{"compound": "CH3NC(CH3)O on the (10-15) surface of ruthenium", "method": "rev-vdW-DF2", "remark": "this method missed its lab check", "formation energy relative to CH4(g), NH3(g), H2O(g) and H2(g) [eV]": 1.10}
{"compound": "beta-Si3N4", "system": "phosphorus–oxygen complex (P_Si–O_i), ground-state structure at each charge state q", "method": "DD-r²SCAN", "remark": "not checked against measurements", "charge-state transition level (0/-) referenced to the VBM [eV]": 2.25, "pressure coefficient of the (0/-1) charge transition level with respect to the valence band edge [meV/GPa]": 0, "∂(E_CBM − ε(0/-1))/∂P [meV/GPa]": 15}
{"compound": "reaction AlCpI* → AlI* + (Cp)* on Al-terminated Al3Ti(110)", "method": "rev-vdW-DF2", "remark": "this method missed its lab check", "barrier height from the adsorbed reactant to the transition state [eV]": 0.57}
{"compound": "amorphous phase of In-Ga-Zn-O with 4:2:3 cation stoichiometry", "system": "In atom (bonded to 5 O; 3.49 Å from the defect) at an O vacancy holding one H (charge +1; as H on metal; the missing O was bonded to 3 In and 1 Zn; nearest metals In at 2.1 Å, In at 2.3 Å, Zn at 2.4 Å, In at 2.7 Å and Zn at 3.1 Å)", "method": "r2SCAN", "remark": "not checked against measurements; a learned potential made the glass; without the cell's charged background, about 0.2 eV higher per unit of positive charge; with the core hole its sign may differ", "In 1s binding energy shift without final-state effects, relative to the In average in the defect-free film [eV]": 0.14, "change in the atom's initial-state In 1s binding energy on introducing the defect [eV]": 0.04}
{"compound": "gas-phase reaction SiMe(OH)3 → SiMe(OH)2 + OH", "method": "a collision-limit estimate on ωB97M-V//PBE0-D3(BJ)", "remark": "not checked against measurements", "log10 of the upper limit to the high-pressure-limit rate constant (s⁻¹) at 200 °C": -44.6, "log10 of the upper limit to the high-pressure-limit rate constant (s⁻¹) at 300 °C": -33.6, "log10 of the upper limit to the high-pressure-limit rate constant (s⁻¹) at 400 °C": -25.9}
{"compound": "the reaction CH3* + O* → CH2* + OH* on Mo(110)", "method": "optB88-vdW//rev-vdW-DF2", "remark": "not checked against measurements", "energy of reaction with all species adsorbed separately [eV]": 0.91}
{"compound": "gas-phase reaction La(iPr-amd)3 → La(iPr-amd)2 + iPr-amd", "system": "iPr-amd: N,N'-diisopropylacetamidinato", "method": "ωB97M(2)//PBE0-D3(BJ)", "remark": "not checked against measurements; the functionals disagree widely", "BDE at 298 K [kJ/mol]": 476.8}
{"compound": "a-InGaZnO4", "system": "O atom (bonded to 1 In and 2 Ga; to 1 In, 2 Ga and 1 Zn without the defect; 2.49 Å from the defect) at an O vacancy holding one H (charge +1; as H on metal; the missing O was bonded to 2 In, 1 Ga and 1 Zn; nearest metals Ga at 1.7 Å, In at 2.4 Å, Zn at 2.6 Å, In at 2.8 Å and Zn at 3.2 Å)", "method": "r2SCAN", "remark": "not checked against measurements; a learned potential made the glass; without the cell's charged background, about 0.2 eV higher per unit of positive charge; with the core hole its sign may differ", "O 1s binding energy shift without final-state effects, relative to the O average in the defect-free film [eV]": 0.34, "change in the atom's initial-state O 1s binding energy on introducing the defect [eV]": -0.06}
{"compound": "hydroxyl-terminated α-Al2O3(0001) (15.3 μ-OH/nm²)", "system": "band of the O-H stretch of hydrogen-bonded OH bonded to two Al (the higher in wavenumber of 2 such; one mode per cell) at the reacting site after the step O-H* + SiMe3(NMe2) → O-SiMe3* + HNMe2, 1.4 nm² supercell", "method": "r²SCAN+rVV10", "remark": "not checked against measurements; the product may have lower forms", "out-of-plane IR intensity per cell [km/mol]": 1.2}
{"compound": "Si2H6 adsorbed on hydroxylated hexagonal La2O3(0001), with 10.0 OH per nm²", "system": "coverage 0.83 per nm², intact", "method": "r²SCAN+rVV10", "remark": "one of several forms of this termination; the surface is metastable, as it has a lower form", "shortest bond from adsorbate H to surface La [Å]": 2.86, "largest change in Si-H bond length on adsorption [Å]": 0.007, "largest adsorption-induced change in Si-Si bond length [Å]": 0.000}
{"compound": "gaseous SiCl4", "method": "PBE0-D3(BJ)", "electric dipole moment [D]": 0.00, "HOMO energy (E_HOMO) [eV]": -9.56, "computed frontier orbital energy gap [eV]": 8.68, "zero-point vibration energy [kJ/mol]": 19.2, "S°(298 K) [J/(mol K)]": 332}
{"compound": "gas-phase dissociative ionization e⁻ + SiHMe(OEt)2 → SiH(OEt)2⁺ + CH3 + 2 e⁻", "method": "B2GP-PLYP-D3(BJ)//ωB97X-D3(BJ)", "remark": "not checked against measurements", "Eth (thermochemical, 0 K) [eV]": 10.03}
{"compound": "bare Al(111)", "system": "C atom (in C5MoO5; bonded to O and Mo; one of 5 alike) of the adsorbed product of the step Mo(CO)6 → Mo(CO)5* + CO*, coverage 0.91 per nm²", "method": "r²SCAN ΔSCF on r²SCAN+rVV10 geometries", "remark": "its lab check passed, but had no case like this; the product may have lower forms", "binding energy of the C 1s photoemission line (zero at the Fermi level, calibrated using one measured line) [eV]": 286.26}
{"compound": "an isolated pair of neutral Zn and Lu atoms", "system": "lowest electronic state found, relative to the separate atoms", "method": "scalar-relativistic PBE0", "remark": "not checked against measurements", "interaction energy at a separation of 2.4 Å [eV]": 0.344, "interaction energy at a separation of 2.6 Å [eV]": -0.141, "interaction energy at a separation of 2.8 Å [eV]": -0.337}
{"compound": "gas-phase reaction SeCl(hmds) → SeCl + hmds", "system": "hmds: bis(trimethylsilyl)amido", "method": "a collision-limit estimate on ωB97M(2)//PBE0-D3(BJ)", "remark": "not checked against measurements", "log10 of the upper limit to the high-pressure-limit rate constant (s⁻¹) at 200 °C": -12.4, "log10 of the upper limit to the high-pressure-limit rate constant (s⁻¹) at 300 °C": -6.8, "log10 of the upper limit to the high-pressure-limit rate constant (s⁻¹) at 400 °C": -2.9}
{"compound": "vacancy of oxygen at the 180-degree domain wall on (010) in polar orthorhombic (Pca21) HfO2", "system": "tetragonal order reversed and polar layers in registry across the DW (local Pbca structure), defect charge 0, site (0.25, 0.75, 0.25) of the nonpolar reference cell, O site coordination 3, 1 defect/53 Å² of DW, DW propagation by O displacement across the cation plane", "method": "r²SCAN on r²SCAN+rVV10 geometries", "remark": "not checked against measurements", "energy barrier for the domain wall to step through the defect in the easier direction [eV]": 0.763, "energy barrier for the DW to step through the point defect, hard direction of motion [eV]": 0.821, "overall migration barrier of the domain wall past the defect in the easier direction [eV]": 0.903, "overall barrier to wall passage through the defect, higher-barrier direction [eV]": 0.916, "barrier to domain-wall motion in the defect-free reference, same wall area [eV]": 0.856}
{"compound": "a-SiO2 (4.1 OH/nm²)", "system": "band of the Si-O stretch of OH bonded to Si (mixed with the motion of the slab's own bonds; the lower in wavenumber of 2 such; one mode per cell) at the reacting site before the step O-H* + O-Hf(C5H5)(NMe2)2* → (O)2Hf(C5H5)(NMe2)* + HNMe2 (earlier: HfCp(NMe2)3 binds at O-H and loses NMe2 as HNMe2), 1.5 nm² supercell", "method": "PBEsol", "remark": "not checked against measurements; one small patch, and a learned potential made the glass; rough, from few k-points", "in-plane IR intensity per cell (x + y) [km/mol]": 260}
{"compound": "5-layer stack of MoS2 in AbA BcB CaC BcB AbA stacking", "system": "stacking sequence read from the bottom up, capital letters denote anions", "method": "rev-vdW-DF2 with spin-orbit coupling", "remark": "not checked against measurements", "difference in mean electrostatic potential at the atomic sites (layer 2 minus layer 1, counted from the bottom) [mV]": -52.8, "difference in mean electrostatic potential at the atomic sites (layer 3 minus layer 2, counted from the bottom) [mV]": -61.2, "difference in mean electrostatic potential at the atomic sites (layer 4 minus layer 3, counted from the bottom) [mV]": 61.2, "difference in mean electrostatic potential at the atomic sites (layer 5 minus layer 4, counted from the bottom) [mV]": 52.8}
{"compound": "adsorbed Si2 on Si-terminated tetragonal WSi2(112)", "method": "optB88-vdW//rev-vdW-DF2", "remark": "the same calculation in rev-vdW-DF2 missed its lab check; the surface itself rearranges", "energy of formation from SiH4(g) and H2(g) [eV]": -0.29}
{"compound": "sinoite (Si2N2O)", "system": "oxygen–silicon divacancy (V_O–V_Si), charge -3, spin 1/2, about C1 symmetry, nucleus: N with 2 Si at 1.61 to 1.62 Å, 3.77 Å from the atom with the most spin", "method": "r²SCAN on HSE06 geometries", "¹⁴N quadrupole coupling constant e²qQ/h [MHz]": -1.09, "net unpaired spin inside the atomic Voronoi polyhedron [electrons]": 0.015}
{"compound": "SiH2Cl2 adsorbed on C49 TiSi2(021) with Si termination (a < c < b setting)", "method": "optB88-vdW//rev-vdW-DF2", "remark": "the same calculation in rev-vdW-DF2 missed its lab check on binding energies; some starts fell apart, so it may be short-lived", "G_ads (harmonic), 10 Pa, 200 °C [eV]": 0.74, "G_ads (harmonic), 10 Pa, 300 °C [eV]": 0.97, "G_ads (harmonic), 10 Pa, 400 °C [eV]": 1.19}
{"compound": "BH* → B* + H* on F-precovered Ir(211) (14.6 F/nm²)", "system": "1.09 nm² surface supercell", "method": "RPBE//rev-vdW-DF2", "remark": "not checked against measurements; the layer rearranges into a higher form than its reference, and a lower one may exist; an adsorbed state may be short-lived; the layer has a lower arrangement that the search missed; the products may have a lower form, or attract", "energy of reaction with all species adsorbed separately [eV]": 1.21}
{"compound": "gaseous MnEt(CO)5", "method": "PBE0-D3(BJ)", "dipole moment [D]": 0.44, "E(HOMO) [eV]": -7.45, "computed E_LUMO − E_HOMO [eV]": 6.40, "zero point energy [kJ/mol]": 288.0, "S°(298 K) [J/(mol K)]": 502, "harmonic wavenumber of the strongest infrared band [cm⁻¹]": 2116}
{"compound": "CdS", "space_group": "P63mc", "system": "slip by 1/3[-1-123] on (11-22), between atomic planes 1.34 Å apart", "method": "r2SCAN", "remark": "not checked against measurements", "unstable stacking-fault energy, also relaxed sideways [mJ/m²]": 892, "u_max/u_slip on the γ-line, relaxed both normal to the plane and sideways": 0.73}